Calculated properties

WC-type VN [P-6m2] by DFT-PBE -> density 6.27 g/cm³, cohesive energy 6.49 eV/atom, states at Fermi level 0.14 per eV per atom [measured: VN (cubic, Fm-3m): density 6.08 g/cm³ (theoretical (X-ray) density), cohesive energy 6.24 eV per atom (atomization enthalpy at 298 K, thermochemical cycle)]
GdCs$_5$Se$_4$ [P$\bar{4}$m2, tetragonal] by DFT-PBE -> volume 51 Å³ per atom
ThAc$_2$O$_4$Br$_2$ [I4/mmm, tetragonal] by r2SCAN+rVV10 -> shear modulus 42 GPa, Young's modulus 103 GPa
Mn$_6$CaP$_4$ [P$\bar{6}$m2, hexagonal] by DFT-PBE -> largest atomic moment 1.83 μB, magnetisation 0.00 T, size of the spin polarisation at Fermi level 0.0 %, lead of parallel spins over the best other order -17 meV per magnetic atom
Ba4Mg3(CO3)6(C2O4) [C2] by PBE0 -> formation energy -2.2 eV per atom
Tl$_3$Rh$_2$ [I4/mcm, tetragonal] by DFT-r2SCAN -> shear modulus 26 GPa, Young's modulus 72 GPa
Cs2PtTe3 [C2/m] by optB86b-vdW -> density 6.30 g/cm³, energy above competing phases 153 meV/atom, states at Fermi level 0.58 per eV per atom
VScB$_4$ [Cmmm, orthorhombic] by DFT-r2SCAN -> volume 9 Å³ per atom